Calculated properties

[LAK on r2SCAN geometries] reduced-density amorphous InGaZnO4 (ρ = 4.75 g cm⁻³), O atom (bonded to 3 In at 2.07 to 2.16 Å), defect-free, quenched sample 8 (remark: such values missed their lab check; a learned potential made the glass): ¹⁷O quadrupole coupling constant (C_Q) = 3.58 MHz
[LAK on r2SCAN geometries] amorphous 10:1:1 indium-gallium-zinc oxide, O atom (bonded to 2 In and 1 Zn; 3.36 Å from the defect) at an O vacancy holding one H (charge -1; as H on metal; the missing O was bonded to 3 In; nearest metals In at 2.1 Å, In at 2.1 Å, In at 3.1 Å, In at 3.6 Å and Ga at 3.7 Å) (remark: such values missed their lab check; a learned potential made the glass; it may ionize in a larger cell; metals trap two of the electrons, and in HSE06 such forms are almost never as stable as charge +1; includes a lasting rearrangement of the glass): ¹⁷O quadrupole coupling constant (C_Q) = 4.14 MHz
[r2SCAN with semicore states] amorphous 1:3:2 indium-gallium-zinc oxide, O atom (bonded to 1 In, 2 Ga and 1 Zn at 1.83 to 2.43 Å), defect-free, quenched sample 4 (remark: such values missed their lab check; a learned potential made the glass): ¹⁷O quadrupole coupling constant (C_Q) = -3.01 MHz
[LAK on r2SCAN geometries] amorphous oxide of In and Zn in the atomic ratio 1:5, O atom (bonded to 3 Zn; 2.81 Å from the defect) at an O vacancy (charge +2; the missing O was bonded to 4 Zn; nearest metals Zn at 2.1 Å, Zn at 2.5 Å, Zn at 2.6 Å, Zn at 2.7 Å and Zn at 3.7 Å) (remark: such values missed their lab check; a learned potential made the glass; includes a lasting rearrangement of the glass): ¹⁷O quadrupole coupling constant (C_Q) = 2.36 MHz
[r2SCAN] amorphous 1:1:4 indium-gallium-zinc oxide, O atom (of a hydroxyl; neighbours Zn at 2.01 Å (which has 4 O), In at 2.19 Å (6 O), Zn at 2.28 Å (5 O); H at 0.974 Å; 0.97 Å from the defect) at an O vacancy holding two H (charge +2; as one H on metal and a hydroxyl; the missing O was bonded to 2 Ga and 1 Zn; nearest metals Ga at 1.8 Å, Zn at 1.9 Å, Ga at 2.0 Å, Ga at 3.2 Å and Ga at 3.4 Å) (remark: such values missed their lab check; a learned potential made the glass): ¹⁷O quadrupole coupling constant (C_Q) = -5.68 MHz, η (EFG) = 0.72
[LAK on r2SCAN geometries] amorphous 2:2:1 indium-gallium-zinc oxide, O atom (bonded to 3 In and 1 Zn; 2.92 Å from the defect) at interstitial H (charge -1; as H on metal; nearest metals Ga at 1.8 Å, In at 1.9 Å, Ga at 2.8 Å, In at 3.1 Å and In at 3.3 Å) (remark: such values missed their lab check; a learned potential made the glass; usually not the lowest form at this charge; the sign means little, as η is near 1): ¹⁷O quadrupole coupling constant (C_Q) = -2.58 MHz
[r2SCAN] amorphous oxide of In and Zn in the atomic ratio 1:3, O atom (neighbours Zn at 1.99 Å (which has 4 O), Zn at 2.04 Å (5 O), Zn at 2.05 Å (5 O), In at 2.14 Å (5 O); 3.56 Å from the defect) at an O vacancy (charge 0; the missing O was bonded to 2 In and 2 Zn; nearest metals In at 1.7 Å, Zn at 2.3 Å, In at 2.5 Å, Zn at 2.6 Å and Zn at 3.1 Å) (remark: such values missed their lab check; a learned potential made the glass; it may ionize in a larger cell; includes a lasting rearrangement of the glass): ¹⁷O quadrupole coupling constant (C_Q) = 1.91 MHz, η (EFG) = 0.54